compound & symmetry & method & calculated excess of the least direct gap over the band gap, by the optimally tuned hybrid [eV] \\
\hline
monoclinic LiBaAsP6 & P21/m, No. 11 & an optimally tuned hybrid (PBE-based, with a spin-orbit correction) & 0.02 \\